Calculated properties

Formula, Space group, Case, Method, Remark, Result
cesium silver bismuth chloride double perovskite, "Fm-3m, #225", -, r²SCAN, -, lowest optical phonon frequency at Γ (imaginary shown as negative) 14.58 cm^-1; average high-frequency dielectric constant 3.782; directionally averaged long-wavelength refractive index 1.945; double refraction (ne − no) 0.000
Ti4TaCo3, P4/mmm, -0.8% uniaxial strain along [110], EAM (force field), -, lowest optical phonon frequency at Γ (imaginary shown as negative) 77.80 cm^-1
chromium nickel fluoride CrNiF6, "R-3, #148", -, r²SCAN, -, lowest optical phonon frequency at Γ (imaginary shown as negative) 145.1 cm^-1
Cr-Ir compound Cr2Ir, "Cmcm, #63", applied [100]–[010] shear of +3.38%, PBEsol, -, lowest optical phonon frequency at Γ (imaginary shown as negative) 102.0 cm^-1
magnesium palladium oxide Mg2PdO4, "Cmmm, #65", -, WC, -, lowest optical phonon frequency at Γ (imaginary shown as negative) 166.0 cm^-1
Ru4PtAl5, P4/mmm, -, MACE-MPA-0 (machine-learned potential), -, lowest optical phonon frequency at Γ (imaginary shown as negative) 66.51 cm^-1
BaLa2Pt, R3m, on the lattice of BaLa2Co, PBEsol, -, lowest optical phonon frequency at Γ (imaginary shown as negative) 30.28 cm^-1
Sr-Pt-Al compound SrPt2Al, "R-3m, #166", -, PBEsol, -, "lowest optical phonon frequency at Γ (imaginary shown as negative) 85.69 cm^-1; phonon-limited in-plane resistivity ρab at room temperature 9.061 μΩ·cm; ρc (phonon-limited, 300 K) 38.50 μΩ·cm; electron-phonon coupling constant λ 0.279; electron mean free path at room temperature 12.72 nm"
OsBaAsO6, "P312, #149", -, MACE-MPA-0 (machine-learned potential), not the ground state, lowest optical phonon frequency at Γ (imaginary shown as negative) 77.30 cm^-1
Y2S3 (yttrium sulfide), "P-3m1, #164", -, SevenNet-0 (machine-learned potential), -, lowest optical phonon frequency at Γ (imaginary shown as negative) 87.31 cm^-1
indium gallium aluminum nitride InGaAlN3, "Cmc21, #36", -, PET-MAD-S 1.6 (machine-learned potential), -, lowest optical phonon frequency at Γ (imaginary shown as negative) 87.70 cm^-1; mean phonon thermal conductivity κph at a temperature of 300 K 62.52 W m⁻¹ K⁻¹; directionally averaged lattice thermal conductivity at room temperature without isotope scattering 63.92 W m⁻¹ K⁻¹
Hg3MgS2Se2, "R3m, #160", using the MgCd3S2Se2 cell parameters, r²SCAN, -, lowest optical phonon frequency at Γ (imaginary shown as negative) 16.64 cm^-1
Sr2CaIn3Bi6, C2/m, +4.5% shear strain between [001] and [010], r²SCAN, -, lowest optical phonon frequency at Γ (imaginary shown as negative) 14.93 cm^-1
HfAuSn, F-43m, -, optB88-vdW, -, lowest optical phonon frequency at Γ (imaginary shown as negative) 116.0 cm^-1
titanium tantalum carbide Ti3TaC, "Pm-3m, #221", -, LDA+U, -, lowest optical phonon frequency at Γ (imaginary shown as negative) 172.3 cm^-1
sodium lanthanum ruthenium oxide NaLa2RuO6, "C2/m, #12", -, SevenNet-l3i5 (machine-learned potential), not the ground state, lowest optical phonon frequency at Γ (imaginary shown as negative) 79.70 cm^-1
AsSeCl, "P3m1, #156", (0001) plane strained biaxially by +1.5%, vdW-DF-C09, -, lowest optical phonon frequency at Γ (imaginary shown as negative) 114.1 cm^-1
KCsH2Cl4, "I422, #97", -, PBEsol, -, lowest optical phonon frequency at Γ (imaginary shown as negative) 33.41 cm^-1; average high-frequency dielectric constant 2.561; directionally averaged long-wavelength refractive index 1.600; double refraction (ne − no) -0.115
HfSSe, "P3m1, #156", at 1.5 GPa, rVV10, -, lowest optical phonon frequency at Γ (imaginary shown as negative) 23.06 cm^-1
CaNa2GeCl6, "R3, #146", -, PET-OMAD-S (machine-learned potential), -, lowest optical phonon frequency at Γ (imaginary shown as negative) 74.53 cm^-1
Li-Ag-Zn compound Li2AgZn, "P4/mmm, #123", at 6 GPa, SOGGA, -, lowest optical phonon frequency at Γ (imaginary shown as negative) 123.9 cm^-1
Zn3Cd3S4Se2, "P3m1, #156", -, Stillinger-Weber (force field), -, lowest optical phonon frequency at Γ (imaginary shown as negative) 39.24 cm^-1
Ta-Au compound TaAu, "Cmcm, #63", using the TaPt cell parameters, PBEsol, -, lowest optical phonon frequency at Γ (imaginary shown as negative) 68.69 cm^-1
L21 SnFeCo2, -, -, HSE12s, -, lowest optical phonon frequency at Γ (imaginary shown as negative) 174.0 cm^-1